First-principles data

crystal	case	method	remark	result
α-cristobalite SiO₂(101) with a single-silanol density of 4.9 nm⁻²	band of the Si-O stretch of O bonded to Hf and Si (mixed with the Hf-O stretch of O bonded to Hf and Si; one mode per cell) at the reacting site after the step O-H* + HfBr4 → O-HfBr3* + HBr, A_cell = 1.6 nm²	r2SCAN+rVV10	the product may have lower forms	average length of the bonds undergoing the stretching vibration 1.621 Å; longitudinal interatomic force constant (Cartesian IFC) of the bond 22.9 eV/Å²; contrib. of named motion to band 52 %
2×1-reconstructed (100) face of silicon with one hydrogen atom chemisorbed on every dimer atom	band of the symmetric Hf-Cl stretch of Cl bonded to Hf (one mode per cell) at the reacting site after the step Si-H* + HfCl4 → Si-HfCl3* + HCl, A_cell = 1.2 nm²	GGA-PBEsol	the product may have lower forms	average length of the bonds undergoing the stretching vibration 2.298 Å